Relaxed structures from a DFT study of interstitial O near the interface of monoclinic HfO2(001) on amorphous SiO2

They can include metastable forms and reference structures, such as a clean host or a free molecule. Learned potentials proposed many of the starting structures, and made any amorphous part.

A periodic cell (Hf100O357Si78), relaxed in HSE06:
535
Lattice="11.5873 11.5557 0 -11.3424 11.5557 0 0 0 26.6217" pbc="T T T"
O -8.076 11.269 0.021
O 0.648 15.631 0.044
O -0.69 1.651 0.113
O 2.878 8.643 0.097
O -3.511 8.841 0.094
O 7.922 8.798 0.089
O 3.457 11.332 0.098
O -0.858 13.38 0.105
O 2.975 20.172 0.062
O 0.452 4.117 0.153
O 1.2 6.744 0.231
O 1.282 18.274 0.187
O -5.059 15.736 0.283
O 6.265 15.708 0.316
O 0.584 9.322 0.502
O 2.91 13.863 0.512
O -1.67 16.874 0.496
O 0.703 20.845 0.52
O -1.868 5.325 0.576
O 7.634 11.831 0.623
O -6.002 7.024 0.733
Hf -5.859 11.415 0.703
Hf 5.749 11.43 0.664
O -3.959 11.859 0.652
O 5.422 7.022 0.823
Hf 3.679 18.343 0.922
Hf 3.507 6.776 0.974
Hf -1.466 9.018 0.957
Hf -1.355 20.577 0.954
Hf 0.9 13.794 1.216
Hf 0.946 2.283 1.327
Hf -3.72 4.489 1.259
Hf -3.477 16.073 1.266
Hf -2.255 12.345 1.397
Hf 9.338 12.367 1.373
Hf 4.84 14.749 1.387
Hf -6.434 14.859 1.438
Hf -9.081 10.094 1.516
Hf 2.423 10.121 1.545
Hf 0.092 5.612 1.602
Hf 0.262 17.148 1.578
Hf -4.628 7.982 1.663
Hf 6.812 8.01 1.679
O 3.624 4.883 1.802
O -10.156 11.836 1.784
O 1.321 11.887 1.777
O -3.002 14.256 1.837
O 8.483 14.251 1.78
O 3.743 16.47 1.76
O -5.578 9.72 1.879
O 5.864 9.761 1.895
O -0.843 7.383 2.02
O -0.719 18.911 1.995
O -8.255 13.783 2.245
O -1.351 10.696 2.385
O 10.155 10.701 2.378
O 5.606 13.011 2.359
O -5.803 13.087 2.446
O -3.723 6.167 2.486
O -8.173 8.354 2.547
O 1.034 15.341 2.539
O -3.583 17.753 2.464
O 0.926 3.875 2.633
O 3.293 8.399 2.583
O -2.856 8.676 2.721
O 8.62 8.691 2.715
O -7.54 10.958 2.691
O -0.52 13.316 2.736
O -0.621 1.77 2.771
O 1.686 6.362 2.811
O 3.847 10.98 2.803
O -4.997 15.612 2.829
O 6.442 15.566 2.833
O 1.794 17.833 2.823
O 3.67 14.418 3.224
O -1.039 16.671 3.204
O -1.145 5.145 3.263
O 1.237 9.771 3.258
O -3.182 12.125 3.302
O 8.308 12.131 3.263
O 1.401 21.3 3.285
O -7.774 14.505 3.401
O -5.576 7.574 3.478
O 5.904 7.608 3.518
Hf -11.114 11.56 3.644
Hf 0.329 11.585 3.647
Hf -1.977 6.99 3.725
Hf -6.616 9.328 3.716
Hf -4.189 13.843 3.717
Hf 7.286 13.835 3.676
Hf 2.749 16.185 3.691
Hf -1.842 18.544 3.701
Hf 2.533 4.785 3.771
Hf 4.844 9.377 3.752
Hf -7.365 12.532 4.023
Hf 4.096 12.624 4.034
Hf 1.763 8.016 4.139
Hf -2.797 10.304 4.097
Hf 8.677 10.324 4.087
Hf 1.901 19.493 4.126
Hf -0.61 3.366 4.18
Hf -5.14 5.685 4.183
Hf -0.48 14.924 4.154
Hf -5.02 17.28 4.19
O -9.389 12.362 4.405
O 2.058 12.36 4.413
O -2.61 3.054 4.514
O 4.321 5.403 4.492
O -4.813 10.034 4.458
O 6.668 10.06 4.458
O -2.473 14.611 4.522
O 4.45 16.948 4.482
O -0.235 7.589 4.573
O -0.109 19.122 4.561
O -0.922 10.573 5.041
O 10.551 10.568 5.04
O 5.997 12.89 5.03
O 1.314 3.682 5.146
O -3.244 5.946 5.136
O -5.469 12.862 5.059
O 1.432 15.207 5.099
O -3.126 17.504 5.118
O -7.811 8.263 5.153
O 3.644 8.278 5.171
O -7.102 10.746 5.297
O -0.187 13.04 5.337
O -0.287 1.486 5.354
O 2.06 6.118 5.417
O -2.51 8.4 5.38
O 4.393 10.742 5.359
O -4.738 15.339 5.385
O 6.731 15.353 5.397
O 2.198 17.643 5.414
O -2.381 19.953 5.37
O 1.363 9.015 5.927
O -3.185 11.3 5.931
O 8.293 11.323 5.917
O -7.732 13.593 5.902
O 3.724 13.616 5.901
O 1.492 20.528 5.919
O -0.97 4.392 5.983
O -5.506 6.607 6.049
O -0.839 15.963 5.952
O 5.96 6.606 6.064
Hf 1.612 1.752 6.295
Hf -5.179 10.974 6.287
Hf 6.299 10.977 6.297
Hf 1.72 13.308 6.282
Hf -2.854 15.624 6.346
Hf -0.483 20.187 6.338
Hf -2.986 4.067 6.36
Hf 3.94 6.377 6.393
Hf -0.612 8.636 6.35
Hf 4.057 17.921 6.375
Hf -8.36 9.662 6.739
Hf -1.437 11.988 6.709
Hf 10.039 11.989 6.712
Hf -6.023 14.312 6.722
Hf 5.445 14.32 6.718
Hf 0.765 5.074 6.821
Hf -3.765 7.357 6.799
Hf 3.121 9.678 6.758
Hf 0.901 16.634 6.787
Hf -3.629 18.922 6.795
O -9.326 11.452 7.036
O 2.15 11.465 7.049
O 4.363 4.543 7.141
O -4.75 9.132 7.102
O 6.726 9.139 7.106
O -2.371 13.802 7.132
O 9.099 13.802 7.14
O 4.496 16.101 7.147
O -0.146 6.873 7.247
O -0.022 18.425 7.236
O -0.585 10.293 7.644
O -0.458 21.843 7.641
O 1.654 3.361 7.733
O -5.131 12.612 7.666
O 6.335 12.618 7.659
O 1.777 14.921 7.711
O -2.892 5.665 7.785
O -7.462 7.969 7.763
O 4.008 7.971 7.774
O -2.766 17.225 7.766
O -6.682 10.532 7.909
O 4.794 10.528 7.938
O 0.229 12.855 7.946
O 0.113 1.296 7.96
O 2.454 5.928 8.041
O -2.109 8.203 8.038
O -4.317 15.192 7.991
O 7.149 15.188 8.003
O 2.576 17.48 8.041
O -1.983 19.759 8.035
O 2.015 9.313 8.512
O -2.512 11.648 8.518
O 8.953 11.644 8.517
O -7.058 13.997 8.542
O 4.405 13.996 8.538
O 2.138 20.865 8.503
O -0.305 4.718 8.635
O -0.183 16.272 8.614
O -4.801 7.042 8.684
O 6.674 7.047 8.681
Hf -5.797 8.815 8.934
Hf 5.676 8.817 8.946
Hf -10.373 11.119 8.877
Hf 1.091 11.126 8.875
Hf -3.431 13.436 8.9
Hf 8.04 13.435 8.907
Hf 3.327 4.215 8.98
Hf 3.449 15.771 8.975
Hf -1.236 6.525 9.081
Hf -1.107 18.074 9.068
Hf -6.637 12.158 9.284
Hf 4.828 12.164 9.288
Hf 0.164 2.896 9.388
Hf -4.363 5.214 9.448
Hf -2.086 9.845 9.359
Hf 9.383 9.843 9.361
Hf 0.285 14.459 9.371
Hf -4.238 16.771 9.433
Hf 2.493 7.566 9.462
Hf 2.614 19.116 9.454
O -4.073 9.544 9.727
O 7.398 9.544 9.736
O -8.634 11.824 9.663
O 2.833 11.82 9.668
O -1.824 2.444 9.878
O 0.532 7.109 9.929
O -1.702 14 9.863
O -6.243 16.461 9.859
O 5.219 16.453 9.869
O 0.654 18.663 9.924
O -0.207 10.144 10.198
O -0.083 21.699 10.201
O 2.026 3.188 10.317
O -4.753 12.403 10.254
O 6.712 12.408 10.256
O 2.145 14.744 10.304
O -2.5 5.386 10.412
O -7.038 7.745 10.39
O 4.43 7.748 10.392
O -2.376 16.931 10.383
O -6.329 10.236 10.503
O 5.145 10.237 10.518
O 0.591 12.556 10.546
O -4.006 14.852 10.527
O 7.464 14.855 10.54
O 0.471 0.999 10.558
O 2.837 5.609 10.639
O 2.958 17.164 10.638
O -1.766 7.918 10.735
O -1.645 19.468 10.736
O 2.113 8.835 11.114
O -2.493 10.954 11.138
O 8.975 10.959 11.14
O -7.022 13.179 11.066
O 4.443 13.187 11.068
O 2.233 20.39 11.107
O -0.088 15.432 11.249
O -0.209 3.872 11.265
O -4.751 6.123 11.521
Hf -9.016 12.771 11.532
Hf 2.446 12.771 11.526
O -4.621 17.682 11.516
Hf -2.244 3.629 11.598
Hf 4.716 5.929 11.627
Hf -4.401 10.46 11.602
Hf 7.067 10.464 11.609
Hf -2.125 15.184 11.577
Hf 4.83 17.484 11.632
Hf 0.119 8.247 11.719
Hf 0.237 19.802 11.716
Hf -0.705 11.535 11.829
Hf 10.761 11.536 11.84
Hf -5.211 13.758 11.793
Hf 6.254 13.762 11.799
Hf -7.611 9.467 11.895
Hf 3.859 9.471 11.902
Hf 1.558 4.596 12.041
Hf 1.676 16.153 12.032
O -8.447 11.138 12.338
O 3.025 11.145 12.342
Hf -3.053 7.031 12.393
O -3.94 8.76 12.374
O 7.527 8.767 12.384
Hf -2.933 18.592 12.399
O -6.328 15.419 12.484
O 5.132 15.418 12.497
O 1.467 6.87 12.579
O 1.583 18.427 12.576
O -0.447 9.837 12.706
O -0.325 21.39 12.708
O -1.704 13.209 12.787
O 9.758 13.206 12.806
O 2.663 14.45 12.844
O 2.548 2.895 12.855
O -4.135 12.229 12.874
O 7.326 12.231 12.881
O -7.464 7.71 12.998
O 4.012 7.706 12.995
O -3.724 14.628 13.034
O 7.737 14.628 13.048
O -2.112 4.94 13.101
O -6.012 10.515 13.081
O 5.454 10.51 13.09
O -2.001 16.508 13.067
O -0.98 7.067 13.183
O -10.649 12.208 13.164
O 0.812 12.204 13.153
O -0.86 18.627 13.193
O 3.294 5.388 13.273
O 3.407 16.948 13.275
Si -7.337 14.674 13.545
Si 4.116 14.665 13.545
Si 2.725 6.88 13.591
O -6.555 13.165 13.595
O 4.9 13.158 13.6
Si -3.09 13.262 13.637
O 0.588 16.333 13.65
Si 2.836 18.44 13.595
O 0.476 4.78 13.662
Si 8.369 13.261 13.653
Si -0.767 17.127 13.934
Si -0.876 5.58 13.95
Si -6.308 11.618 14.231
Si 5.149 11.611 14.237
O 1.607 9.816 14.264
O 1.719 21.376 14.279
O -3.4 6.922 14.368
O -3.279 18.477 14.374
Si -10.642 11.28 14.478
Si 0.82 11.271 14.464
O 2.319 7.403 15.067
O -0.684 10.999 15.054
O 10.78 11.013 15.06
O -7.547 11.081 15.072
O 3.914 11.064 15.078
O -7.425 15.083 15.058
O 4.003 15.065 15.059
O 2.421 18.963 15.07
O -3.137 13.238 15.258
O 8.313 13.234 15.275
O -5.2 11.809 15.376
O 6.254 11.803 15.384
Si 1.62 8.792 15.533
O -0.974 16.882 15.524
O -1.048 5.379 15.551
O -2.499 9.083 15.575
O 8.973 9.088 15.554
Si 1.742 20.358 15.552
O -9.839 11.954 15.735
O 1.62 11.953 15.719
Si -3.25 7.643 15.783
Si -3.106 19.201 15.786
O 0.074 8.624 15.941
Si -1.106 9.749 16.007
O 0.203 20.216 16.002
Si -0.994 21.326 16.019
Si -4.44 12.94 16.226
Si 7.003 12.939 16.237
Si -8.561 11.132 16.311
Si 2.889 11.125 16.306
O -4.708 7.854 16.421
O -5.33 14.291 16.442
O 6.112 14.293 16.433
O 6.79 7.833 16.457
Si -6.721 15.139 16.497
Si 4.719 15.133 16.491
O -8.983 9.597 16.679
O 2.452 9.594 16.678
O 4.79 5.156 16.799
O 4.885 16.709 16.779
O -2.464 6.853 16.99
O -2.282 18.433 16.981
Si -1.221 5.831 17.093
Si -1.088 17.354 17.062
O -1.201 10.297 17.505
O 10.187 10.34 17.502
O -7.801 14.522 17.512
O 3.648 14.517 17.518
O 0.31 18.023 17.519
O 0.121 6.575 17.601
O -7.926 11.882 17.577
O 3.517 11.876 17.575
O -6.895 7.695 17.677
O 4.577 7.702 17.665
O -4.106 12.318 17.676
O 7.305 12.328 17.699
Si -5.389 8.313 17.793
Si 6.09 8.292 17.819
Si 4.184 6.147 17.934
O -5.156 9.9 17.877
O 6.333 9.877 17.904
Si 4.33 17.688 17.949
O 2.599 6 18.083
O -1.442 4.66 18.235
O -1.35 16.206 18.217
O 2.76 17.512 18.18
Si 3.187 13.246 18.38
Si -8.249 13.253 18.386
O 1.52 1.721 18.712
Si -4.413 11.077 18.701
Si 7.022 11.084 18.728
O 1.614 13.271 18.704
Si 1.197 6.364 18.777
Si 1.312 17.874 18.769
Si -1.386 10.562 19.069
Si 10.047 10.601 19.074
O -4.804 7.698 19.188
O 6.631 7.656 19.223
O 4.911 5.661 19.288
O 5.139 17.195 19.254
O -2.983 10.664 19.354
O 8.458 10.724 19.397
O -0.593 11.909 19.446
O 10.87 11.935 19.431
O 1.35 7.705 19.646
O 1.391 19.243 19.594
Si -0.742 4.369 19.704
O 0.666 5.17 19.725
O -7.333 13.299 19.698
O 4.082 13.286 19.705
Si -0.667 15.907 19.69
O 0.739 16.71 19.73
Si 0.398 1.458 19.855
O -0.703 9.366 19.924
O -5.469 11.42 19.861
O 5.927 11.388 19.872
Si 0.5 13.013 19.854
O -0.629 20.938 19.905
O -0.428 2.826 20.019
O -0.35 14.364 19.997
Si -5.306 6.435 20.06
Si 6.099 6.396 20.086
O -4.057 5.474 20.344
O -4.024 16.939 20.329
O -9.673 10.086 20.383
Si 0.74 8.906 20.507
O 1.827 10.116 20.47
Si 0.812 20.448 20.468
Si -6.508 12.331 20.685
Si 4.933 12.347 20.695
O -1.656 4.863 20.949
O -1.603 16.374 20.926
O -10.144 12.508 21.189
O 1.302 12.549 21.205
O -6.005 6.829 21.476
O 5.443 6.777 21.525
Si -9.253 11.173 21.523
O -7.654 11.474 21.472
O 5.96 13.279 21.507
Si -3.122 5.02 21.578
Si 2.194 11.235 21.597
O 3.797 11.554 21.572
O -5.537 13.224 21.597
Si -3.066 16.52 21.561
O -6.16 15.703 22.028
O 5.363 15.757 21.988
O 0.632 20.007 22.019
O 0.551 8.472 22.06
O -3.635 15.116 22.195
O 7.881 15.152 22.154
Si 6.381 14.558 22.372
Si -5.134 14.519 22.451
Si 5.003 5.651 22.605
Si 5.153 17.261 22.558
O -3.168 6.191 22.723
O -3.093 17.72 22.674
O -9.681 10.499 22.94
O 1.702 10.607 23.031
O 3.514 5.804 23.145
O 3.656 17.369 23.089
Si 0.741 9.326 23.417
Si 0.852 20.876 23.369
O -5.481 5.857 23.854
O 6.189 14.02 23.896
O -5.357 17.322 23.886
O -0.571 21.435 23.869
Si -4.088 6.622 24.006
O -0.7 9.795 23.961
O -5.325 14.024 23.989
Si -3.979 18.125 23.986
O 7.042 8.123 24.253
O -4.37 8.187 24.259
O -1.2 12.244 24.324
O 1.838 16.189 24.349
O 1.616 4.819 24.447
O 8.255 10.334 24.444
O 10.09 12.302 24.369
O -0.125 14.533 24.417
O -0.01 2.837 24.495
O -3.201 10.424 24.487
O -7.724 12.767 24.46
Si 3.339 16.709 24.542
Si 3.167 5.148 24.593
O 1.337 8.406 24.602
O 3.657 12.981 24.591
O 1.397 19.952 24.579
O -0.608 17.058 24.733
O -0.882 5.31 24.792
Si -1.671 10.763 24.792
Si 9.761 10.762 24.753
Si -6.638 13.907 24.921
Si 4.937 13.978 24.892
O -7.351 15.342 24.895
O 4.275 15.436 24.914
Si 0.308 4.275 25.144
O -10.28 11.987 25.117
Si 0.457 15.901 25.055
Si -0.259 1.404 25.156
Si -0.253 13.161 25.21
O -3.362 6.052 25.341
Si -4.203 9.431 25.299
Si 7.252 9.371 25.275
O -3.171 17.586 25.284
Si -8.772 12.368 25.649
O -5.525 10.219 25.747
O 5.954 10.198 25.718
O 1.254 12.644 25.683
Si -1.633 17.784 25.739
O 3.559 17.75 25.696
O 3.508 6.147 25.762
Si -1.808 6.171 25.787
O -1.293 7.664 26.007
Si 2.893 12.655 25.985
O -1.183 19.288 25.979
Si 1.378 8.22 26.2
Si 1.47 19.757 26.173
O 9.943 10.71 26.372
O -1.525 10.766 26.412
O 5.343 13.381 26.364
O -6.286 13.435 26.459
O -9.082 13.708 26.495
